Calculations on Ca<sub>2</sub>CdS<sub>3</sub> (P-3m1, #164) with DFT-r2SCAN yield an electronic part of the relative permittivity at the r²SCAN level of 5.30.

Calculations on Ca6SnO8 (Fm-3m) with DFT-r2SCAN yield an electronic part of the relative permittivity at the r²SCAN level of 3.34.

With DFT-r2SCAN, we obtain for Si<sub>3</sub>C<sub>3</sub>H<sub>4</sub> (C222<sub>1</sub>, #20) an electronic part of the relative permittivity at the r²SCAN level of 4.03.

With DFT-r2SCAN, we obtain for cubic Lu<sub>2</sub>Ge<sub>2</sub>O<sub>7</sub> an electronic part of the relative permittivity at the r²SCAN level of 4.10.

With DFT-r2SCAN, we obtain for Be<sub>5</sub>Al<sub>6</sub>Ge<sub>5</sub>As<sub>16</sub> (P-4, #81) an electronic part of the relative permittivity at the r²SCAN level of 10.52.

Calculations on calcite-type InBO<sub>3</sub> (R-3c, #167) with DFT-r2SCAN yield an electronic part of the relative permittivity at the r²SCAN level of 3.42.

Calculations on ZnBe2Se3 (Cc) with DFT-r2SCAN yield an electronic part of the relative permittivity at the r²SCAN level of 5.86.

With DFT-r2SCAN, we obtain for KLiTlGaF<sub>6</sub> (F-43m, #216) an electronic part of the relative permittivity at the r²SCAN level of 2.58.

Calculations on K<sub>8</sub>Zn<sub>4</sub>Ge<sub>4</sub>O<sub>15</sub>(O<sub>2</sub>) (P2<sub>1</sub>, #4) with DFT-r2SCAN yield an electronic part of the relative permittivity at the r²SCAN level of 2.90.

With DFT-r2SCAN, we obtain for Li<sub>4</sub>Cu<sub>2</sub>SbAsS<sub>8</sub> (Cm, #8) an electronic part of the relative permittivity at the r²SCAN level of 6.33.